Formula, Space group, Case, Theory, Remark, Result
gallium mononitride, -, "B–Sc defect pair (BGa–ScGa), charge +1, spin 1/2, about Cs symmetry, nucleus: Sc with 4 N at 2.05 to 2.16 Å, part of the defect, 3.17 Å from the atom with the most spin", r2SCAN on HSE06 geometries, -, N↑ − N↓ in the atom's Voronoi cell -0.001 electrons
clean rutile TiO2(110), -, "Si atom (in Cl3Si; bonded to 3 Cl, and to O of the surface) of the adsorbed product of the step Si2Cl6 → SiCl3* + SiCl3* (SiCl3 = trichlorosilyl), adsorbed at a surface density of 0.87 × 10¹⁴ per cm²", PBEsol ΔSCF on r2SCAN+rVV10 geometries, not checked against measurements; the product may have lower forms, Si 2p3/2 XPS chemical shift referenced to the Si atom bonded to Si and 3 Cl in the free Si2Cl6 molecule -0.51 eV
amorphous SiO2 with a free OH coverage of 1.4 per nm², -, "reaction Si* + 2 Zn(CH3)2(g) → [2 Zn in Si's place]* + Si(CH3)4(g) at a top Si atom (originally bonded to 4 O), simulation cell with a 1.45 nm² cross-section parallel to the surface", ωB97M-V//r2SCAN+rVV10, "not checked against measurements; another Si also takes a fifth neighbour, which the equation doesn't show; one patch of a glass that a learned potential made; the site is in a strained three-membered ring; the surface is metastable, as it has a lower form", ΔE_conv -0.24 eV
reaction MoO2(acac)2* → MoO2(acac)* + acac* on Mo(321) precovered with 9.0 NH per nm², -, "1.67 nm² cell, acac: acetylacetonate", RPBE//rev-vdW-DF2, "the barrier may be far too high, as the path may not begin at the reactant's lowest pose; the surface itself rearranges; the layer rearranges into a higher form than its reference, and a lower one may exist; the search may have missed a lower arrangement of the layer; any barrier to entering the layer is left out; only an estimate, as no saddle converged", transition-state energy referenced to the vapour-phase reactant 0.80 eV
c-boron monoarsenide, -, "Si–H defect pair (Si_As–H_i), lowest formation energy configuration for each q", HSE, the pair may not be bound; a charge isn't stable at this strain; not checked against measurements, "Fermi level above E_V at which the stable charge state changes between 0 and -2, for a hydrostatic volume change of -1.5% 1.816 eV; E_v-referenced 0/-2 charge-state transition energy at -2% biaxial strain in the (001) plane, most favourable orientation 1.716 eV; CTL (0/-2) from the valence band edge at -1% strain, [110] uniaxial loading, most favourable orientation 1.743 eV; CTL (0/-2) from the valence band edge at +1% strain, [110] uniaxial loading, most favourable orientation 1.766 eV"
amorphous HfO2 bearing 6.7 OH groups per square nanometer, -, "N atom (in C7H11HfN; bonded to 2 C and Hf, and to Hf of the surface) of the adsorbed product of the step O-H* + O-Hf(C5H5)(NMe2)2* → (O)2Hf(C5H5)(NMe2)* + HNMe2 (earlier: HfCp(NMe2)3 binds at O-H and loses NMe2 as HNMe2), adsorbed at a surface density of 0.84 × 10¹⁴ per cm²", PBEsol ΔSCF on r2SCAN+rVV10 geometries, "its lab check passed, but had no case like this; one small patch, and a learned potential made the glass; the product may have lower forms", "N 1s binding energy (referenced to the vacuum level of the adsorbate-free surface, calibrated to one measured line) 402.61 eV"
clean bixbyite In2O3(111) surface, -, "C atom (bonded to 3 H and C; C-C 1.52 Å) of intact adsorbed iPrOH, adsorbed at a surface density of 0.56 × 10¹⁴ per cm²", HSE06 ΔSCF on r2SCAN+rVV10 geometries, not checked against measurements, "core-level C 1s binding-energy shift (relative to C bonded to 3 H and C in gaseous iPrOH, 1.52 Å from its heavy neighbour) -0.56 eV"
gaseous Sn(NMe2)2, -, name: bis(dimethylamido)tin, binary-encounter-Bethe (BEB) theory on G0W0 levels//ωB97X-D3(BJ), not checked against measurements, total cross section for ionization by electron impact at 50 eV 21.5 Å²; total cross section for ionization by electron impact at 70 eV 22.2 Å²; total cross section for ionization by electron impact at 100 eV 21.3 Å²; total cross section for ionization by electron impact at 200 eV 16.5 Å²; total cross section for ionization by electron impact at 500 eV 9.49 Å²; total cross section for ionization by electron impact at 1000 eV 5.70 Å²
ZrF2* + H* ⟶ ZrF* + HF* on the Al-terminated (110) slab of ZrAl3 in the D0₂₃ structure, -, -, optB88-vdW//rev-vdW-DF2, "the same calculation in rev-vdW-DF2 missed its lab check; the saddle is only one stage's, and another may be higher; DFT didn't follow the whole path", transition-state energy relative to the separately adsorbed reactants 2.41 eV
As2Se3 glass, -, one H2O molecule, transition-state theory on PBE0-D3(BJ) on r2SCAN+rVV10 geometries, "not checked against measurements; a learned potential made the glass; uncertain by an order of magnitude or more; a real film may be far more permeable; in some cells one of the path's saddles is unconfirmed, so the barrier may be too low, or a lower path may be missing", "dilute-gas permeability at 200 °C (log10 of the value in mol/(m s Pa), median of 5 cells) -18.4; dilute-gas permeability at 400 °C (log10 of the value in mol/(m s Pa), median of 5 cells) -17.5"
H at an interstitial site in amorphous In-Si oxide (In:Si = 14:1 at. ratio), -, "average over samples, Fermi energy at the conduction band bottom, with respect to ½H2", r²SCAN, a learned potential made the glass; not checked against measurements, "formation energy at the most stable site in charge state +1 -1.64 eV; formation energy E_f at the most favorable site for charge -1, with the -1 state restricted to the hydride 1.30 eV"
nickel monosilicide, Pnma, "randomly distributed Cu_Ni substitutional defects, c = 3.1/100 per lattice site, or 6% relative to Ni sites only", GGA-PBEsol, -, "g(E_F), electronic density of states per atom at the Fermi level 0.28 states/(eV atom)"
"bare Ge(100), with buckled dimers (p(2×2))", -, "C atom (in CH3; bonded to 3 H, and to Ge of the surface) of reacted Pt(MeCp)Me3 (split into C8H13Pt (on Ge) and CH3 (on Ge)), coverage 0.78 per nm²", PBEsol ΔSCF on r2SCAN+rVV10 geometries, "its lab check passed, but had no case like this; other products may be lower", "C 1s binding energy (referenced to the vacuum level of the adsorbate-free surface, calibrated to one measured line) 288.44 eV"
intergranular diffusion of F along the Σ13 (431)[-111] symmetric tilt grain boundary of bcc W, -, -, r²SCAN, this method missed its lab check, energy difference between substitutional F and the most stable state of F there 0.63 eV; energy of the F interstitial relative to the lowest-energy F configuration there 0.00 eV
amorphous phase of In-Ga-Zn-O with 3:2:1 cation stoichiometry, -, "In atom (bonded to 6 O; 3.54 Å from the defect) at an O vacancy (charge +2; the missing O was bonded to 2 In and 1 Ga; nearest metals Ga at 2.1 Å, In at 2.4 Å, In at 2.4 Å, In at 3.5 Å and Ga at 3.7 Å)", HSE06 on r2SCAN geometries, "such values missed their lab check, which had only other elements; a learned potential made the glass", indium-115 quadrupolar coupling C_Q -236 MHz
inward diffusive transport of nitrogen at the stepped (211)-oriented Rh surface, -, "initial state: most stable subsurface site down to 2.15 Å, final state: most stable site 2.15–4.3 Å deep, moving atom: the most weakly adsorbed of 4 N per cell (5.6 nm⁻²), others remain adsorbed", rev-vdW-DF2, "not checked against measurements; not the effective barrier, as the route passes a lower minimum that would trap the atom", "saddle-point energy relative to the initial site, ZPE not included 1.97 eV"
a free-standing (110) film of 6 cation layers cut from rutile (P42/mnm) GeO2, -, "2×1 cell, bare, doped with 2 Sc for Ge and 1 O vacancy per 36 Å² cell, dopants in the second cation layer", LDA on r2SCAN+rVV10 geometries, not checked against measurements, solution energy (taking up bixbyite Sc2O3 and giving off rutile GeO2) 1.266 eV per Sc; E_vac offset change vs. undoped film (dopant-side face − far face) -1.98 eV
bare (001) surface of monoclinic ZrO2, -, "etch step *ZrBr + HBr(g) → *ZrBr-Br + H (on 1 O), where Br is shared with Zr (HBr splitting its H-Br bond; once the site has reacted with 1 HBr), computational cell spanning 1.07 nm² in the surface plane", r2SCAN+rVV10, "the saddle may be that of another motion; the surface is metastable, as it has a lower form; charges from the smooth valence density", Bader charge on the reacting Zr in the TS 2.58 e; Bader charge on the reacting O in the TS -1.25 e; Bader charge on the reacting Br in the TS -0.16 e; Bader charge on the reacting H in the TS 0.17 e
free-standing wurtzite (P6_3mc) AlN(0001) slab with 7 cation layers, -, "2×2 surface cell, positive face with 3 OH⁻ added, negative face with 3 H⁺ added, 1 Ga replacing Al per 33 Å² cell, located in the positive face's outermost cation layer", PBEsol on r2SCAN+rVV10 geometries, not checked against measurements; sensitive to the arrangement of H, E_vac offset change vs. undoped film (P+ face minus P− face) 0.02 eV
gaseous MnCl, -, name: manganese monochloride, G0W0@ωB97X-D3(BJ)//ωB97X-D3(BJ), not checked against measurements, "binding energy of occupied level 7, counted from the highest, with levels of like energy grouped 14.5 eV; binding energy of occupied level 8, counted from the highest, with levels of like energy grouped 23.6 eV"
bare RuO2(110), -, "ordered monolayer of the amine C8H19N (R-NH2 → RNH2*, R = octyl)", BEEF-vdW on rev-vdW-DF2 geometries, "not checked against measurements; r2SCAN+rVV10's magnetism here may be an artefact; a small difference, which magnifies errors; at one density or more, without spin, though the layer may be magnetic", energy change per molecule added on taking the packing density from 2.55 to 3.40 per nm² (negative if energy is released) -1.1 eV; energy change per molecule added on taking the packing density from 3.40 to 5.10 per nm² (negative if energy is released) -0.3 eV
HfCp(NH)Cl adsorbed on Hf/N-terminated HfN(100), -, -, rev-vdW-DF2, -, Hf–Cl bond length in the adsorbate 2.52 angstrom; Hf–N bond length in the adsorbate 2.01 angstrom
diamond (carbon), -, "N–vacancy defect pair (NC–VC), charge state 0, total spin 1/2, point group approx. Cs", PBEsol on HSE06 geometries, may be spin-contaminated, total spin population on the C atoms 0.98 electrons; total spin population on the N atoms 0.02 electrons
AlHI adsorbed on Al/Cu-terminated θ-CuAl2(101), -, -, rev-vdW-DF2, -, shortest Al–Cu bond length between adsorbate and surface 2.38 angstrom; shortest Al_ads–Al_surf distance 2.75 angstrom; shortest H–Al bond length between adsorbate and surface 1.80 angstrom; Al–H bond length in the adsorbate 1.70 angstrom; Al–I bond length in the adsorbate 2.51 angstrom
α-Ga2O3, R-3c, "interstitial Ni, charge +2, 2 unpaired electrons, no free-carrier scattering, 1e20 defects/cm³, averaged over directions", PBEsol (partly with r2SCAN force constants) + T-matrix and Boltzmann transport, the same calculation in r2SCAN missed its lab check on dopants that give free carriers; the defect's scattering is probably a little low; leaves out scattering by the defect's spin or reorientation, lattice thermal conductivity κ_L at 300 K with the defect modeled as a massless force-constant perturbation 12.5 W m⁻¹ K⁻¹
elemental silicon, -, "Bi–Sb defect pair (BiSi–SbSi), N↑ − N↓ equivalent to 1 μB at q = +1 and 0 μB at q = 0", DD-r2SCAN, it has rearranged away from the named sites; the pair isn't bound at some charges, (0/+) CTL above the VBM 0.88 eV; donor ionization energy (0/+) 0.26 eV
4H-carborundum, -, "C-site F paired with Si-site vanadium, 4H polytype, charge 0, spin 1, on the hexagonal site of Si and the quasi-cubic site of C, about Cs symmetry, nucleus: V with 1 F at 1.95 Å and 3 C at 1.99 to 2.01 Å, part of the defect and with the most spin", HSE, not checked against measurements, eQV_zz/h (⁵¹V) -4.99 MHz; η 0.31
pristine (10-10)-oriented slab of wurtzite-phase ZnO, -, "C atom (in C2H6N; bonded to 3 H and N; one of 2 alike) of the adsorbed product of the step Zr(NMe2)4 → Zr(NMe2)3* + NMe2*, adsorbed at a surface density of 0.75 × 10¹⁴ per cm²", PBEsol ΔSCF on r2SCAN+rVV10 geometries, "its lab check passed, but had no case like this; the product may have lower forms", "C 1s binding energy (referenced to the vacuum level of the adsorbate-free surface, calibrated to one measured line) 290.20 eV"
amorphous phase of In-Ga-Zn-O with 1:3:2 cation stoichiometry, -, "Zn atom (bonded to 4 O; 2.81 Å from the defect) at an O vacancy with one H 2.6 Å away (charge -1; as H on metal; the missing O was bonded to 1 Ga and 3 Zn; the metals nearest to the vacant site are Ga at 1.5 Å, Zn at 1.7 Å, Zn at 1.8 Å, Zn at 3.0 Å and Ga at 3.3 Å)", r²SCAN, "not checked against measurements; a learned potential made the glass; metals trap two of the electrons, and in HSE06 such forms are almost never as stable as charge +1; without the cell's charged background, about 0.2 eV higher per unit of positive charge; with the core hole its sign may differ", "initial-state zinc 1s core-electron binding energy minus its mean value in the film without defects 0.03 eV; Zn 1s binding energy shift in the initial-state approximation, relative to the same atom without the defect 0.06 eV"
"Hf(NEtMe)4 adsorbed on bare Si0.5Ge0.5(100), with buckled dimers (p(2×2))", -, "adsorbed without dissociation, 0.41/nm²", ωB97M-V//r2SCAN+rVV10, the same calculation in r2SCAN+rVV10 missed its lab check; one random arrangement of the alloy, E_ads (negative for stable adsorption) -4.32 eV
amorphous In-Zn-O with In:Zn = 1:3, -, "O atom (of a hydroxyl; neighbours Zn at 2.01 Å (which has 4 O), In at 2.10 Å (5 O), In at 2.54 Å (6 O); H at 0.997 Å; 1.0 Å from the defect) at interstitial H (charge +1; as a hydroxyl; nearest metals Zn at 2.3 Å, Zn at 2.5 Å, In at 2.8 Å, In at 2.8 Å and In at 3.0 Å)", r2SCAN with a full core hole, such values missed their lab check; a learned potential made the glass; includes a lasting rearrangement of the glass, "O K-edge NEXAFS onset shift referenced to the same atom without the defect 1.42 eV; ΔE_centroid (O K-edge XAS, relative to the same atom without the defect) 1.28 eV"
4H-SiC(11-20)/SiO2 interface structure, -, "Si vacancy (charge +2; 2.2 Å into the 4H-SiC from the interface; nearest its centre are C at 0.5 Å, C at 1.6 Å and C at 1.6 Å) in a stack", PBEsol on HSE06 geometries, atoms' shifts narrowly missed their lab check; one small model of the interface; includes a wider rearrangement of the stack; atoms move off their sites, defect-induced initial-state C 1s CLS of a single atom at 0.5 Å from the centre of the defect 4.45 eV; initial-state C 1s BE shift due to the defect for the atom with the lower of 2 distinct values 1.6 Å from its center 1.84 eV; defect-induced C 1s XPS binding energy shift in the initial-state approximation for the one atom of the higher-valued of 2 types located 1.6 Å from the center of the defect 2.03 eV; defect-induced initial-state C 1s CLS of a single atom at 1.7 Å from the centre of the defect 1.95 eV; defect-induced initial-state O 1s CLS of a single atom at 2.3 Å from the centre of the defect 2.64 eV; defect-induced initial-state Si 2p CLS of a single atom at 2.9 Å from the centre of the defect 1.19 eV